DFT results

According to r²SCANh, rhombohedral GST124 (space group R3m) (remark: doubtful: the step to a band edge, which was taken from another method's bands, may not hold here) has a calculated band-gap energy of 0.3 eV. According to GGA-PBE, monoclinic AlGaInP3 (space group Cm) has a harmonic mean of the directional hole effective masses of 0.248 m0. According to TPSS, monoclinic VTa3O10 (space group Pm) (remark: doubtful) has a harmonic mean of the directional hole effective masses of 2.432 m0. According to MACE-MPA-0 (machine-learned potential), orthorhombic FeCoB (space group Ima2) (-1.6% equibiaxial strain in (001)) has an E(ε) − E(0) of 7.100 meV/atom and a mean in-plane stress σ∥ (positive = tensile) of -8.317 GPa.